Computed values

r²SCAN+rVV10 run on α-cristobalite SiO2(101) with 4.9 single silanols per nm², etch step (*O)2SiF2 + HBr(g) → (*O)SiBrF2 + *OH (HBr breaking the Si-O back bond; once the site has reacted with 1 HF), 1.63 nm² cell (remark: so low a frequency is only rough) finished: lower bound on the transition state's imaginary frequency = 163 cm-1
r²SCAN+rVV10 run on Si0.5Ge0.5(100) surface with OH on the Si atom and H on the Ge atom of every dimer, on alternating sides of the dimer row, etch step (*Ge)(*GeH)(*Si)Si(OH) + H2O(g) + H2O(g) → (*Ge)(*GeH)Si(OH)2 + *SiH + H2O(g) (H2O breaking the Si-Si back bond, with a second H2O as the proton's relay), at the Si that starts bonded to O at 1.66, Si at 2.36, Ge at 2.40 and Ge at 2.47 Å, whose 2.36 Å bond breaks, 1.22 nm² cell (remark: one random arrangement of the alloy) finished: lower bound on the transition state's imaginary frequency = 433 cm-1